Simulation summary

## Sr/Zr co-substituted wurtzite GaN with cation-site fractions of 8.33% Sr and 8.33% Zr, σ = 0, monodomain, single SQS configuration, Ga40Sr4Zr4N48
DFT (PBEsol) results
remark: the same calculation in r2SCAN+rVV10 missed its lab check
33 component of the piezoelectric strain tensor d: 5.0 pm/V
31 component of the piezoelectric strain tensor d: -2.4 pm/V
15 component of the piezoelectric strain tensor d: -4.5 pm/V
d33,f with in-plane substrate clamping, along c: 3.30 pm/V